Ce(HCO2)3 [R3m, No. 160] by r²SCAN+U → 5d-projected electron count per Ce site in the occupied bands 1.1, Ce 5d-band center vs. VBM (occupied states) -5.81 eV, 4f-projected electron count per Ce site in the occupied bands 1.1, Ce 4f-band center vs. VBM (occupied states) -0.19 eV, 1s-projected electron count per H site in the occupied bands 0.8, H 1s-band center vs. VBM (occupied states) -7.50 eV
Cs6Br2Cl3F [C2/m] by r²SCAN+rVV10 → 5p-projected electron count per Cs site in the occupied bands 6.0, Cs 5p-band center vs. VBM (occupied states) -6.13 eV, 4p-projected electron count per Br site in the occupied bands 5.8, Br 4p-band center vs. VBM (occupied states) -0.20 eV, 3p-projected electron count per Cl site in the occupied bands 5.8, Cl 3p-band center vs. VBM (occupied states) -0.52 eV